DFT results

r2SCAN+D3(BJ)+SOC run on PtCuAl6 [Pmmm] finished: density of states N(E) averaged over approximately EF ± 0.4 eV = 0.333 states/eV per atom
MS0 run on Zr4Co7Ge6 [Im-3m] finished: density of states N(E) averaged over approximately EF ± 0.4 eV = 0.552 states/eV per atom
DFT (PBEsol) run on AuCu3 [Pmmm], Pd-for-Au substitution, 1 of 8 replaced finished: density of states N(E) averaged over approximately EF ± 0.4 eV = 0.293 states/eV per atom
DFT (r2SCAN) run on ordered Ti5Ge1.5Si1.5 [Amm2], neutral Ge-on-Ti antisite defect (next to 3 Ge, 3 Si and 2 Ti), 32-atom host supercell finished: density of states N(E) averaged over approximately EF ± 0.4 eV = 0.672 states/eV per atom
DFT (r2SCAN) run on FeCo7Ni2 [P3m1] finished: density of states N(E) averaged over approximately EF ± 0.4 eV = 0.753 states/eV per atom, spin polarization near the Fermi level = -66.49 %, max. atomic spin moment ms = 2.738 μB
HSEsol run on Hf2IrNi3Si4 [P-4m2], Zr-for-Hf substitution, 1 of 8 replaced finished: density of states N(E) averaged over approximately EF ± 0.4 eV = 0.231 states/eV per atom
DFT (r2SCAN) run on SrAu3Ge [C2/m], neutral missing Sr atom, 30-atom host supercell (remark: doubtful: the average over energy may be far from the value at the Fermi level itself, and can even change the other way) finished: density of states N(E) averaged over approximately EF ± 0.4 eV = 0.305 states/eV per atom
HISS run on ScMn4Al8 [I4/mmm], neutral Al-on-Mn antisite defect, 26-atom host supercell finished: density of states N(E) averaged over approximately EF ± 0.4 eV = 0.238 states/eV per atom
DFT (PBEsol) run on Ba4CaAl5Sn [P-6m2], neutral missing Ba atom (14-fold site), 33-atom host supercell finished: density of states N(E) averaged over approximately EF ± 0.4 eV = 0.481 states/eV per atom
hybrid DFT (HSE06) run on La2AuCu2 [P4/mbm] finished: density of states N(E) averaged over approximately EF ± 0.4 eV = 0.623 states/eV per atom
DFT (PBEsol) run on BaPd2P2 [Cmme], Ni substituting for Pd (4-fold site), 1 in 12 finished: density of states N(E) averaged over approximately EF ± 0.4 eV = 0.540 states/eV per atom
BEEF-vdW run on Fe2Ni9Cu [P4/mmm], neutral H interstitial defect, 48-atom host supercell finished: density of states N(E) averaged over approximately EF ± 0.4 eV = 0.869 states/eV per atom, spin polarization near the Fermi level = -57.17 %, net spin magnetic moment per cell = 42.5 μB, max. atomic spin moment ms = 2.816 μB
DFT (PBEsol) run on FeAl6Ge2 [P31m], Pb substituting for Ge, 1 in 12 (remark: doubtful: the cells may differ in a second way, such as a distortion that only some of them made, so their differences needn't come from the stated change) finished: density of states N(E) averaged over approximately EF ± 0.4 eV = 0.289 states/eV per atom
r2SCAN+SOC run on WHg2TlF6 [Immm], Cl substituting for F (site 1 of 2), 1 in 18 finished: density of states N(E) averaged over approximately EF ± 0.4 eV = 0.576 states/eV per atom
DFT (r2SCAN) run on YCo2Ni2Sn6 [Fmm2] finished: density of states N(E) averaged over approximately EF ± 0.4 eV = 0.547 states/eV per atom, E_mix (ref. YCo4Sn6 and YNi4Sn6, both I-42m) = 1.264 meV/atom
DFT (PBEsol) run on InBi3Te4 [I4/mmm], neutral missing Te atom (next to 4 Bi and 2 In), 40-atom host supercell (remark: doubtful) finished: density of states N(E) averaged over approximately EF ± 0.4 eV = 0.437 states/eV per atom
DFT (PBEsol) run on eta-Ti3N2 [R-3m], O substituting for N, 1 in 14 finished: density of states N(E) averaged over approximately EF ± 0.4 eV = 0.535 states/eV per atom
mBEEF run on La4Si2Sb [I-42d], Ni substituting for Si, 1 in 8 finished: density of states N(E) averaged over approximately EF ± 0.4 eV = 0.667 states/eV per atom
DFT (r2SCAN) run on Zr2AgIn [P4/mmm] finished: density of states N(E) averaged over approximately EF ± 0.4 eV = 0.761 states/eV per atom
DFT (r2SCAN) run on Ca2Cu6P5 [I4/mmm], neutral P vacancy (site 1 of 3), 26-atom cell finished: density of states N(E) averaged over approximately EF ± 0.4 eV = 0.216 states/eV per atom
DFT (r2SCAN) run on MnRuCoGa [F-43m], neutral Ru-on-Co antisite defect, 32-atom host supercell (remark: doubtful) finished: density of states N(E) averaged over approximately EF ± 0.4 eV = 0.763 states/eV per atom, spin polarization near the Fermi level = 51.93 %, net spin magnetic moment per cell = 25.2 μB, max. atomic spin moment ms = 3.098 μB
DFT (r2SCAN) run on B2 CoFe [Pm-3m] finished: density of states N(E) averaged over approximately EF ± 0.4 eV = 0.411 states/eV per atom, spin polarization near the Fermi level = -35.82 %, max. atomic spin moment ms = 3.092 μB [lab value: ordered moment = 3 μB (B2, for Fe, ordered alloy, approximate value, polarised neutron diffraction)]
DFT (r2SCAN) run on Zr3TiMoC5 [Cm], neutral B interstitial defect, 30-atom host supercell finished: density of states N(E) averaged over approximately EF ± 0.4 eV = 0.239 states/eV per atom
optPBE-vdW run on Y2CdGe2 [P4/mbm], Sn-for-Ge substitution, 1 of 12 replaced finished: density of states N(E) averaged over approximately EF ± 0.4 eV = 0.325 states/eV per atom
r2SCAN+D3(BJ)-ATM+SOC run on HfNbPtS6 [P3m1], neutral S-on-Hf antisite defect, 36-atom host supercell finished: density of states N(E) averaged over approximately EF ± 0.4 eV = 0.222 states/eV per atom
AM05 run on Y2ZnAl3 [Fmmm], neutral missing Zn atom, 36-atom host supercell finished: density of states N(E) averaged over approximately EF ± 0.4 eV = 0.542 states/eV per atom
DFT (r2SCAN) run on TiTa3Mo4 [P4/mmm] finished: density of states N(E) averaged over approximately EF ± 0.4 eV = 0.987 states/eV per atom
WC run on Mg3IrCu2 [P-3m1] finished: density of states N(E) averaged over approximately EF ± 0.4 eV = 0.318 states/eV per atom
DFT (r2SCAN) run on WRh3 [P63/mmc], Ga-for-W substitution, x_Ga = 25% finished: density of states N(E) averaged over approximately EF ± 0.4 eV = 0.743 states/eV per atom
rVV10 run on ordered PdTe1.25S0.75 [P3m1], neutral missing Pd atom (site 4 of 4), 36-atom host supercell finished: density of states N(E) averaged over approximately EF ± 0.4 eV = 0.520 states/eV per atom
r2SCAN+D3(BJ)-ATM run on Y10In3Te3 [P-62m] finished: density of states N(E) averaged over approximately EF ± 0.4 eV = 0.694 states/eV per atom
HISS run on VRh6Ga [P4/mmm], neutral missing Rh atom (next to 2 Ga, 8 Rh and 2 V), 32-atom host supercell finished: density of states N(E) averaged over approximately EF ± 0.4 eV = 0.497 states/eV per atom